DFT results

Si, complex formed by an aluminum substitutional and a gallium substitutional, charge -1, spin 1/2, about C3v symmetry, nucleus: Si with 3 Si at 2.34 to 2.36 Å and 1 Ga at 2.37 Å, 2.37 Å from the atom with the most spin, mean of 3 alike / r²SCAN on HSE06 geometries (remark: the isotropic part lacks core polarization) / isotropic part of the ²⁹Si hyperfine tensor -7.63 MHz / anisotropic part b of the silicon-29 hyperfine interaction (where A∥ = a + 2b) -2.91 MHz
pristine GaAs(001) c(4×4)β, reaction PH3(g) → PH2* + H* (dissociative adsorption) at the two atoms of one dimer (bare As and bare As), dimer located midway along its block, lateral cell area 1.28 nm² / RPBE//r²SCAN+rVV10 (remark: not checked against measurements; other bonds change too) / product energy referenced to the separated reactants 1.47 eV
CH2C(O)O* → CHC(O)O* + H* on Ru(10-15) / rev-vdW-DF2 (remark: not checked against measurements) / reaction energy relative to isolated adsorbed species, without coadsorbate interactions -0.04 eV
amorphous indium gallium zinc oxide with an atomic ratio of In:Ga:Zn = 1:2:1, In atom (bonded to 5 O; to 4 O without the defect; 3.36 Å from the defect) at interstitial H (charge -1; as H on metal; nearest metals In at 1.8 Å, In at 2.6 Å, In at 3.2 Å, In at 3.4 Å and Ga at 3.4 Å) / LAK on r²SCAN geometries (remark: such values missed their lab check, which had only other elements; a learned potential made the glass; usually not the lowest form at this charge) / QCC C_Q for In-115 -325 MHz
amorphous Ga-Zn oxide (Ga:Zn = 1:2), O atom (bonded to 1 Ga and 3 Zn; to 4 Zn without the defect; 2.72 Å from the defect) at interstitial H (charge -1; as H on metal; nearest metals Zn at 1.6 Å, Zn at 1.8 Å, Zn at 2.8 Å, Zn at 3.2 Å and Ga at 3.3 Å) / HSE06 on r²SCAN geometries (remark: such values missed their lab check; a learned potential made the glass; usually not the lowest form at this charge; includes a lasting rearrangement of the glass) / ¹⁷O QCC (C_Q) 2.48 MHz
In2O3 with an amorphous structure, O atom (bonded to 4 In; 3.29 Å from the defect) at an O vacancy holding one H (charge +1; as H on metal; the missing O was bonded to 4 In; nearest metals In at 1.8 Å, In at 2.6 Å, In at 2.6 Å, In at 3.6 Å and In at 3.6 Å) / HSE06 on r²SCAN geometries (remark: such values missed their lab check; a learned potential made the glass; includes a lasting rearrangement of the glass) / ¹⁷O QCC (C_Q) 2.29 MHz
gas-phase reaction AlF3(C2H4) → AlF3 + C2H4 / PBE0-D3(BJ) (remark: this method missed its lab check) / bond strength as the dissociation enthalpy at T = 298 K 71.0 kJ/mol / reaction entropy at a temperature of 298 K and a pressure of 1 bar 126 J/(mol K)
K–La pair (neutral atoms, isolated), lowest potential curve found, separated-atom asymptote set to zero / scalar-relativistic Hartree-Fock (remark: not checked against measurements) / energy relative to the separated atoms at R = 1.2 Å 93.01 eV / energy relative to the separated atoms at R = 1.3 Å 66.94 eV / energy relative to the separated atoms at R = 1.4 Å 48.95 eV / energy relative to the separated atoms at R = 1.5 Å 36.37 eV / energy relative to the separated atoms at R = 1.6 Å 27.27 eV / energy relative to the separated atoms at R = 1.8 Å 15.38 eV
anatase TiO2 co-doped with 1 Be and 2 Ta on Ti sites per 8 formula units, most stable arrangement identified, P1 cell fully relaxed at 0 GPa, ideal anatase axis convention with a ≤ b / PBEsol on r²SCAN+rVV10 geometries (remark: this method missed its lab check) / ε_∞ along a 5.92 / ion-clamped dielectric constant along b 6.06 / cc component of the high-frequency dielectric tensor ε_∞ 5.49
substitution of Si by Sb at the coincidence interface formed by the Si-terminated (111) surface of CoSi2 and the N-terminated (0001) surface of WC-type TaN, one impurity atom per 0.86 nm², near-coincidence match of 7:12 surface cells, in-plane rotation 10.9°, misfit accommodated by straining TaN -2.2% and -2.2% / DFT (r2SCAN) (remark: this method missed its lab check; an idealized interface, with no sites tried inside the TaN; a lower structure may exist; the clean interface may be only metastable; the conductor would break within itself first; the fracture surfaces are metastable) / change in ideal work of separation per segregant atom, Rice-Wang thermodynamic model, segregant on the CoSi2 fracture surface (negative if embrittling) -1.65 eV / areal change in work of separation caused by the solute (negative if embrittling), solute on the CoSi2 fracture surface -0.31 J m⁻²
Σ29 (423)[11-2] symmetric tilt grain boundary in bcc Ta / DFT (PBEsol) (remark: the same calculation in r2SCAN missed its lab check) / grain boundary energy 1.372 J m⁻²
polar orthorhombic (Pca21) ZrO2 with Sc on 6.25% of the cation sites and compensating vacancies on 1.56% of the O sites, (111) thin film under +1% epitaxial strain, equal biaxial, one Zr30Sc2O63 SQS supercell, single-domain, Cartesian 1 along the longest lattice vector of the polar cell, 3 along +P with fluorite as the zero of polarization / r²SCAN+rVV10 (remark: not checked against measurements) / piezoelectric tensor element e33 -1.26 C/m² / piezoelectric tensor element e31 -1.69 C/m² / piezoelectric tensor element e32 -1.78 C/m² / piezoelectric tensor element e15 -0.25 C/m² / piezoelectric tensor element e24 0.74 C/m²